DFT results

Task: estimate the HSE result for the (11-20) surface of SrTiSn3 [P63/mmc] (6.9 Å film).
Answer: theoretical VBM–CBM gap 0.0 eV

Q: What does HSE give for Ta<sub>3</sub>Mo<sub>8</sub> [C2/m]?
A: The theoretical VBM–CBM gap is 0.0 eV.

Q: What does LDA give for Ba₄AsBr₅ [Immm, no. 71]?
A: The theoretical direct gap E<sub>g</sub>,dir is 1.719 eV.

Q: What does LDA give for the (001) surface of CoSe2 [Fd-3m] (4.8 Å film)?
A: The work function φ is 5.0 eV.

Q: What does r²SCAN give for Ta<sub>3</sub>TiC<sub>3</sub>Si [Cm]?
A: The enthalpy of formation is -0.5 eV atom⁻¹.

Task: estimate the GGA-PBEsol result for CSi<sub>7</sub> [C2/m] (remark: doubtful: a label or description may not fit the structure that was computed).
Answer: enthalpy of formation 0.8 eV atom⁻¹

Q: What does rVV10 give for CrZrTaC3 [Imm2]?
A: The density of states within about 0.2 eV of the Fermi energy is 0.441 states/eV per atom, the near-E<sub>F</sub> spin polarization is 43.77 % and the maximum local spin moment is 2.174 Bohr magnetons.

Q: What does r2SCAN+rVV10 give for a neutral Ni-on-Ti antisite in Sc2TiNi9 [P4/mmm] (48-atom cell)?
A: The density of states within about 0.4 eV of the Fermi energy is 0.668 states/eV per atom, the near-E<sub>F</sub> spin polarization is -53.79 %, the net spin magnetisation per cell is 7.456 Bohr magnetons and the maximum local spin moment is 0.983 Bohr magnetons.

Q: What does EV93 give for the (101) surface of Co2Ni [I41/amd] (10.3 Å film)?
A: The theoretical VBM–CBM gap is 0.0 eV.

Q: What does BEEF-vdW give for Zn<sub>Ag</sub><sup>0</sup> (next to 12 Ag, 1 Ca and 1 Zn) in CaAg<sub>11</sub>Zn [P-1] (26-atom supercell)?
A: The density of states within about 0.4 eV of the Fermi energy is 0.322 states/eV per atom.

Task: estimate the r2SCAN+rVV10 result for Br<sub>Te</sub> (next to 2 Mo and 1 Re) in Mo<sub>2</sub>VReTe<sub>8</sub> [Pmm2] (12.5% Br doping).
Answer: density of states within about 0.4 eV of the Fermi energy 0.344 states/eV per atom, near-E<sub>F</sub> spin polarization -20.97 % and maximum local spin moment 1.230 Bohr magnetons

Q: What does MS0 give for Lu substituting for Sc in Sc2TiB6 [P-31m] (1 in 12)?
A: The density of states within about 0.4 eV of the Fermi energy is 0.251 states/eV per atom.

Task: estimate the LDA result for Sb<sub>Ti</sub> in TiAl<sub>2</sub> [I4<sub>1</sub>/amd] (sublattice concentration 1/8).
Answer: density of states within about 0.4 eV of the Fermi energy 0.540 states/eV per atom

Q: What does r²SCAN give for InGa4As5 [I-4m2]?
A: The volume is 24 Å^3/atom.

Task: estimate the LDA result for the (010) Ag<sub>3</sub>Zn<sub>3</sub>Ga<sub>2</sub> surface [C2/m] (5.1 Å thick layer) (remark: doubtful: it includes the strain energy of another functional's geometry).
Answer: surface energy σ 1.3 J/m^2

Task: estimate the r²SCAN result for a freestanding sheet of PdSnS<sub>4</sub> [P2/m] (2-layer slab).
Answer: electron affinity χ 5.5 eV